{"formula": "SmPm2Rb3O6", "sg": "C2/m", "xc": "HSE06", "remark": "4f levels left out", "calculated band gap [eV]": 4.90}
{"formula": "Sn3MgCa2Te6", "sg": "C2/m", "xc": "HSE06", "calculated lowest direct bandgap [eV]": 1.34, "calculated SOC-corrected band gap [eV]": 0.74, "calculated smallest direct gap including spin–orbit coupling (SOC) [eV]": 1.20}
{"formula": "SbS2O8", "sg": "P-3m1", "xc": "r2SCAN+rVV10", "unscreened plasma frequency [eV]": 1.89, "rms band velocity at the Fermi level [×10⁵ m/s]": 3.23, "product of resistivity and mean free path [×10⁻¹⁶ Ω m²]": 44.7, "smallest intraband plasma frequency [eV]": 0.35, "maximum Drude plasma frequency [eV]": 2.30, "electrical resistivity times electron mean free path (ρ·λ) for transport along the best axis [×10⁻¹⁶ Ω m²]": 30.2}
{"formula": "Zn23Gd6", "sg": "Fm-3m", "xc": "r2SCAN", "bulk modulus B0 [GPa]": 81}
{"formula": "CuMg2", "sg": "Fddd", "xc": "r2SCAN", "unscreened intraband plasma energy [eV]": 5.77, "minimum principal-axis bare plasma energy ħω_p,min [eV]": 5.22, "lowest plasmon frequency [eV]": 11.33, "Q_LSP (−ε′/ε″) at 633 nm": 2.3, "absorptance averaged over the solar spectrum in the opaque limit [%]": 16, "T_vis of a 10 nm film [%]": 26}
{"formula": "PuPbTl2Se4", "sg": "P2/m", "xc": "HSE06", "calculated lowest direct bandgap [eV]": 0.12}
{"formula": "NiCaH3BP2O10", "sg": "C2/c", "xc": "r2SCAN+U", "Néel temperature [K]": 14, "magnetic transition temperature (MFA) [K]": 28, "paramagnetic Curie–Weiss temperature [K]": -28, "energy width of the spin-wave spectrum [meV]": 7.3, "maximum magnon velocity [km/s]": 5.1, "minimum magnon velocity v_min [km/s]": 0.38}
{"formula": "RuFe2Nb", "sg": "F-43m", "case": "99Ru Mössbauer spectroscopy", "xc": "r2SCAN", "chemical isomer shift of Ru relative to ruthenium metal [mm/s]": 0.05, "Ru quadrupole coupling constant [mm/s]": 0.00}
{"formula": "Ta2TiMg2N6", "sg": "C2/m", "xc": "HSE06", "calculated band gap [eV]": 1.70}
{"formula": "FeMn4V3", "sg": "P4/mmm", "xc": "r2SCAN", "mean atomic volume [Å³/atom]": 13.1}
{"formula": "Cr2VC", "sg": "Cmcm", "xc": "r2SCAN", "formation energy per atom [eV per atom]": -0.10}
{"formula": "ZrHfCS", "sg": "P63mc", "xc": "r2SCAN", "S NQCC (absolute value) [MHz]": 4.82, "highest S NQR frequency [MHz]": 2.41}
{"formula": "MnZn3Se4", "sg": "P-43m", "xc": "r2SCAN", "average QTAIM atomic volume of Zn [Å^3]": 14.8, "average QTAIM atomic volume of Mn [Å^3]": 15.2, "average QTAIM atomic volume of Se [Å^3]": 31.9}
{"formula": "Al3Zn4AgCa2", "sg": "P-4m2", "xc": "r2SCAN", "DOS at the Fermi level [per eV per atom]": 0.44}
{"formula": "In3Zn8Ba3", "sg": "Immm", "xc": "r2SCAN", "interband ε2 at 0.5 eV": 84, "interband ε2 at 0.75 eV": 61, "interband ε2 at 1 eV": 45, "interband ε2 at 1.25 eV": 39, "interband ε2 at 1.5 eV": 33, "interband ε2 at 2 eV": 20}
{"formula": "AgBaSe2", "sg": "P4/nmm", "xc": "r2SCAN+rVV10", "interband ε2 at 3 eV": 2.5, "interband ε2 at 5 eV": 6.7}